Computed values

wurtzite AgI, (11-20) facet | DFT (r2SCAN) (remark: perhaps lowered by a distortion) | surface energy: 0.19 J/m²